First-principles data

LDA predicts that rhombohedral ordered In0.8Ga0.2Bi [R3m] (remark: doubtful: it includes the strain energy of another functional's geometry) has a heat of formation of 0.1 eV/atom.

GGA-PBEsol predicts that orthorhombic ordered CrSe0.5Te0.5 [Amm2] (ε_biax = -2.25% in the (100) plane, all other strains zero) has a magnetic moment of 0.0 μB/atom.

HSE predicts that SrYbMg4Sb4 [P2/m] (remark: doubtful: the step to a band edge, which was taken from another method's bands, may not hold here; 4f levels left out) has a calculated electronic band gap of 1.2 eV.

GGA-PBEsol predicts that rhombohedral WTaCN [R3m] has a volume of 11 A^3/atom.

MACE-MPA-0 (machine-learned potential) gives trigonal V2Nb3Ta3N8 [P3m1] a heat of formation of -1.0 eV/atom.

r²SCAN gives orthorhombic V3TiO8 [Pmmm] a DOS within ~0.4 eV of EF of 0.420 states/eV per atom, a degree of spin polarisation around EF of 99.41 % and a maximum spin magnetic moment on a single atom of 1.140 Bohr magnetons.

SCAN predicts that monoclinic Ta2LuLaO8 [P2] (lattice fixed to that of YLuTa2O8) (remark: doubtful: the cell isn't fully relaxed) has an effective mass of electrons of 1.75 m_0.

revPBE predicts that half-Heusler PtScSb has an effective mass of electrons of 1.16 m_0.